Computed values

Formula & System & Theory & Remark & ¹⁷O QCC (C_Q) [MHz] \\
\hline
a-In-Zn-O (cation ratio In:Zn = 2:1) & O atom (bonded to 4 Zn at 1.91 to 2.29 Å), defect-free, melt-quenched sample 8 & LAK on r2SCAN geometries & such values missed their lab check; a learned potential made the glass & 1.58 \\